Simulation summary

1. gaseous SbHMe, name: hydrido(methyl)antimony: r2SCAN-D4//ωB97X-D3(BJ) (remark: not checked against measurements) vertical ionisation energy (VIE) 8.20 eV, ionization energy (adiabatic) 8.17 eV, vertical electron affinity 0.93 eV, AEA 1.00 eV, VDE of the anion 0.98 eV
2. clean (100) surface of TiN, reaction Ru(C6H6)(chd) → Ru(chd)* + C6H6* (Ru(C6H6)(chd) = (benzene)(1,3-cyclohexadiene)ruthenium) at a full inhibitor layer of aniline (bound by aniline → C6H6N* + ½ H2; 4.5 per nm²), less one molecule per cell,, surface cell area 1.78 nm², p = 10 Pa: transition-state theory on rev-vdW-DF2//r2SCAN+rVV10 (remark: not checked against measurements; from a constrained structure, not a true saddle; its electronic state is in doubt; with estimated vibrations) common logarithm of the forward reaction rate coefficient (per second, from the adsorbed state) at 250 °C -18.3
3. (Al,Y):ZrO₂, tetragonal P42/nmc, 3.12% Al plus 3.12% Y cation-site substitution with compensating vacancies on 1.56% of O sites, zero pressure, one Zr₃₀AlYO₆₃ SQS: r²SCAN (remark: not checked against measurements) shortest pseudocubic lattice parameter 5.095 Å, intermediate pseudocubic lattice parameter 5.095 Å, largest pseudocubic lattice parameter 5.216 Å
4. reaction of H₃O⁺(aq) with the low-k SiOCH model cluster SiF₃-CH₃ that hydrolyzes the Si–C bond, 3 extra explicit H2O, [etchant] = 1 M, associative pathway: DLPNO-CCSD(T)/CBS//B3LYP-D4 plus ωB97M-V/SMD solvation (remark: this method missed its lab check; in ωB97M-V/SMD it lies below a neighboring minimum, so is no barrier from that side; probably too high, as the hydronium must stay beside the bond) G_rel of the 3rd TS (Si-O bond-breaking step, T = 25 °C, zero at isolated reactants) 101.3 kJ mol⁻¹
5. amorphous InGaZnO₄ cooled from the melt at 3 K/ps, Ga atom (bonded to 4 O at 1.81 to 1.92 Å), melt-quench model no. 3, without defects: r²SCAN (remark: such values missed their lab check; a learned potential made the glass) ⁷¹Ga quadrupolar coupling constant C_Q 16.4 MHz, electric field gradient asymmetry parameter 0.66
6. one Ti atom on free-standing monolayer 1H-WS2 with one W vacancy: rev-vdW-DF2 on r2SCAN+rVV10 geometries (remark: the same calculation in r2SCAN+rVV10 missed its lab check) binding energy at the global-minimum site with respect to the free atom, positive if bound 12.23 eV, energy of the most strongly bound site measured from the adatom state on the pristine sheet -10.07 eV
7. Sc atom dissolved interstitially in amorphous SiO₂, charge state q = +1, arithmetic mean over cells: r²SCAN (remark: a learned potential made the glass) Sc Bader charge, initial configuration of migration 2.06 e, total spin magnetic moment at the initial NEB endpoint 0 μB, dNN(Sc) in the initial state of migration 1.88 Å, distortion energy of the amorphous matrix in the initial state of migration 8.88 eV
8. bare InN(112̄0), reaction Ge (adatom) + In (top layer) → Ge (top layer) + In (adatom) (an adatom's exchange into the top layer), surface cell area 1.40 nm²: transition-state theory on rev-vdW-DF2//r2SCAN+rVV10 (remark: not checked against measurements) decadic logarithm of the kinetic constant for passing over the barrier, k in s⁻¹, at 400 °C 7.7, decadic logarithm of the kinetic constant for passing over the barrier, k in s⁻¹, at 550 °C 8.7, decadic logarithm of the kinetic constant for passing over the barrier, k in s⁻¹, at 700 °C 9.3
9. bare Rh(111) surface, Cl atom (bonded to Si) of intact adsorbed SiCl4, surface coverage 1.01 nm⁻²: r2SCAN on r2SCAN+rVV10 geometries (remark: at best metastable, as a reacted form is lower; a charge-transfer final state, so the main line may lie higher) atoms-in-molecules (AIM) charge on Cl with the core vacancy present and its charge counted -0.11 e, core-hole-induced increase in the adsorbate's Bader electron count (overestimates CT) 0.70
10. transition state of the gas-phase reaction MoOF4 + Si(OH)(NH2)3 → MoO(OSi(NH2)3)F3 + HF, singlet path; second reactant: a molecular model of a silanol on nitride; surface modeled: silicon nitride: ωB97X-D3(BJ) imaginary-mode wavenumber (magnitude) 764 cm⁻¹, Hirshfeld charge of the first reactant fragment -0.10 e
11. organosilicate glass (SiCOH) with CH2 as a quarter of its bridges (modelled as Si32C16O48H32), reaction Si-C + HF → Si-F + H-C of one molecule with one Si-C bond, at one 1.86 Å bond picked for a low transition state, with the attacked Si bonded to 2 O and 2 C, and the leaving C to 2 H and 2 Si at angles of 105°, 106° and 126° to the bond, with the molecule beside it, before it reacts: r2SCAN+rVV10 (remark: the glass is a bond-switching model) Bader charge on the attacked Si atom 3.04 e, q_Bader(leaving C) -1.46 e, atoms-in-molecules (AIM) net charge of the molecule's fluorine -0.80 e, atoms-in-molecules (AIM) net charge of the transferred hydrogen 0.75 e
12. tetragonal NbP (I4₁md), free-standing 0.99 nm diameter [100] nanowire, modeled as a periodic Nb₈P₈ cell of 16 atoms: PBEsol on rescaled r2SCAN geometries density of states at the Fermi level 0.734 states/(eV atom)
13. an isolated pair of neutral H and K atoms, lowest electronic state found, relative to the separate atoms: scalar-relativistic LDA (remark: not checked against measurements) pair interaction energy at an interatomic distance of 1.2 Å 3.162 eV, pair interaction energy at an interatomic distance of 1.3 Å 1.707 eV, pair interaction energy at an interatomic distance of 1.4 Å 0.602 eV, pair interaction energy at an interatomic distance of 1.5 Å -0.232 eV, pair interaction energy at an interatomic distance of 1.6 Å -0.852 eV, pair interaction energy at an interatomic distance of 1.8 Å -1.618 eV
14. amorphous GaZnO_x (Ga/Zn = 1/2), O atom (bonded to 1 Ga and 3 Zn; 2.71 Å from the defect) at interstitial H (charge +1; as a hydroxyl; nearest metals Zn at 2.3 Å, Zn at 2.4 Å, Ga at 2.5 Å, Zn at 2.5 Å and Zn at 2.6 Å): r²SCAN (remark: not checked against measurements; a learned potential made the glass; without the cell's charged background, about 0.2 eV higher per unit of positive charge; with the core hole its sign may differ) O 1s binding energy shift in the initial-state approximation, relative to the O mean in the pristine film 0.36 eV, initial-state ΔBE(O 1s) vs. the same atom without the defect 0.13 eV
15. isolated neutral H–Ag atom pair, lowest state found, V(r)/(Z_1Z_2e²/4πε_0r): scalar-relativistic r2SCAN (remark: not checked against measurements) ratio of the interatomic potential to the unscreened nuclear Coulomb repulsion at 1.2 Å -0.000842, ratio of the interatomic potential to the unscreened nuclear Coulomb repulsion at 1.3 Å -0.00292
16. fluorosilicate glass (SiOF) with 7 atomic percent fluorine (model composition Si₃₆F₈O₆₈), one Ne atom, guest stationary in the most stable position of one cell, its centre 3.19 Å from the nearest atom of the empty glass, nearest guest–host pair Ne–O at 3.19 Å: r2SCAN+rVV10 (remark: the glass is a bond-switching model) ω_harm of the guest (highest mode, fixed host) 60 cm⁻¹, 2nd highest harmonic frequency from the guest-only partial Hessian 40 cm⁻¹
17. 3C-SiC (F4̄3m), Mg interstitial defect (Mgᵢ), defect charge of +2: PBEsol Mg self-force constant (same in all directions) 28.9 eV/Å²
18. calcium and zirconium co-doped GaN, hexagonal BN-like polymorph with planarity enforced, 16.7% and 16.7% of cation sites respectively, zero pressure, one Ga₃₂Ca₈Zr₈N₄₈ SQS: r2SCAN+rVV10 average Bader charge per Ga atom 1.64 e, average Bader charge per Ca atom 1.43 e, average Bader charge per Zr atom 2.31 e, average Bader charge per N atom -1.72 e
19. OH-terminated amorphous Al₂O₃ (7.2 OH nm⁻²), reaction [C2H3O2]* + MoCp2H2 → H* + [C2H3O2]MoH(C5H5)2* (MoCp2H2 = bis(cyclopentadienyl)dihydridomolybdenum) at a full inhibitor layer of acetic acid (bound by AcOH + OH* → C2H3O2* + H2O; 5.4 per nm²), 1.11 nm² surface unit cell: r2SCAN+rVV10 (remark: an unconfirmed saddle; one patch of a glass that a learned potential made; other bonds change too; the reference layer relaxed to a lower form; the slab has a lower form) Bader partial charge on the reacting Al atom in the transition-state structure 2.53 e, Bader partial charge on the reacting O atom in the transition-state structure -1.25 e, Bader partial charge on the reacting Mo atom in the transition-state structure 1.42 e, Bader partial charge on the reacting H atom in the transition-state structure -0.65 e
20. cubic RuAl (Pm3̄m), free-standing 2.95 nm thick (110) film, thickness: 14 atomic layers, top-side adsorbate: ordered F at 7.9 atoms/nm², temperature: 300 K, transport direction: [001]: RPBE on rescaled r2SCAN geometries (remark: not checked against measurements; functionals differ widely on its moments) ballistic conductance divided by width (Gb/W) 44.2 G₀/nm, ballistic conductance per unit cross-sectional area 1.15 ×10¹⁵ S/m², Sharvin conductance per unit area relative to the bulk value 0.924, conductivity relative to bulk at the same constant relaxation time 0.756, ballistic conductance normalized to the clean-film value in the same crystallographic direction 0.979
21. dissociation of gaseous TiCl₄(AsH₃) into TiCl₄ and AsH₃: ωB97M-V//ωB97X-D3(BJ) (remark: not checked against measurements) bond dissociation energy at 0 K 0.01 eV
22. removal of a neutral OH fragment from SiH(OH)₃⁺ in vacuum to leave SiH(OH)₂⁺: ωB97M-V//ωB97X-D3(BJ) (remark: not checked against measurements) reaction energy for dissociation at 0 K 1.90 eV
23. free-standing (010) slab of monoclinic (P21/c) ZrO₂ with 6 cation layers, in-plane lattice: relaxed, reference area: as cut, surfaces: bare: one-shot HSE06 on r2SCAN+rVV10 orbitals and geometries (remark: not checked against measurements; the k-mesh can miss a band edge) VBM depth below the mean vacuum level of the two faces 8.95 eV, EA (average of both surfaces) 3.70 eV, theoretical E_gap (counting any surface states) 5.25 eV
24. cubic RhSi (P2₁3), free-standing 0.59 nm diameter [100] nanowire, modeled as a periodic Rh₅Si₅ cell of 10 atoms: PBEsol on rescaled r2SCAN geometries (remark: not checked against measurements; partly reconstructed from the ideal cut) energy per atom relative to the bulk crystal at 0 K 1.027 eV per atom, (E − E_bulk)/A at 0 K (A the nominal surface area) 1.90 J m⁻²
25. ScF₃ bulk (Pm-3m), etch reaction ScF3(s) + 2 Hacac(g) → ScF(acac)2(g) + 2 HF(g): r2SCAN+rVV10 overall reaction energy, normalized per atom removed 2.56 eV
26. monoclinic HfO₂, vacancy on the Hf sublattice (V_{Hf}), charge -1, spin 1/2, about C1 symmetry, nucleus: Hf with 7 O at 2.05 to 2.24 Å, 5.77 Å from the atom with the most spin: DD-PBE0 on HSE06 geometries (remark: the state is in doubt; the isotropic part lacks core polarization) ¹⁷⁷Hf Fermi contact hyperfine interaction 1.14 MHz, dipolar ¹⁷⁷Hf hyperfine coupling constant T (A∥ = a_iso + 2T) 0.10 MHz
27. gas-phase DI channel e⁻ + ReO(OH) → 2e⁻ + Re(OH)⁺ + O: CCSD(T)//ωB97X-D3(BJ) (remark: not checked against measurements; a large triples correction) 0 K thermochemical limit for the reaction 14.46 eV
28. Zn(C₂H₅)F* → Zn(C₂H₅)* + F* on Ru(0001): rev-vdW-DF2 Zn–F distance in the transition state, breaking bond 2.48 Å, absolute value of the transition-state imaginary frequency, frozen slab 115 cm⁻¹, net atomic Bader charges summed over the adsorbate in the transition state -0.34 e, change in forward activation energy on including zero-point energy 0.01 eV
29. the gas-phase dissociative electron attachment e⁻ + AlH(vinyl) → AlH + C2H3⁻: CCSD(T)//ωB97X-D3(BJ) (remark: not checked against measurements) 0 K thermochemical limit for the reaction 1.63 eV
30. Ru atom dissolved interstitially in amorphous ZrO₂, charge state q = 0, lowest-energy site per supercell, averaged over supercells: r²SCAN (remark: this method missed its lab check; a learned potential made the glass) shortest interatomic distance from Ru 2.07 Å
31. In₂O₃ with an amorphous structure, O atom (bonded to 3 In at 2.04 to 2.14 Å), melt-quench model no. 3, without defects: LAK on r2SCAN geometries (remark: such values missed their lab check; a learned potential made the glass) ¹⁷O quadrupole coupling C_Q (eQV_zz/h) 4.67 MHz
32. gas-phase reaction MnCl → Mn + Cl: ωB97M-V//PBE0-D3(BJ) bond dissociation enthalpy at 298 K 327.8 kJ mol⁻¹, Gibbs free energy of reaction at 298 K and 1 bar 302 kJ mol⁻¹, Gibbs free energy of reaction at 500 K and 1 bar 285 kJ mol⁻¹, Gibbs free energy of reaction at 700 K and 1 bar 267 kJ mol⁻¹